ZrAu(110) surface (space group P4/nmm), film 12.4 angstroms in thickness | HSE06 | calculated band gap: 0.0 eV
Pb3ZnSTe3 (space group Amm2) | HSE06 | calculated band gap: 1.2 eV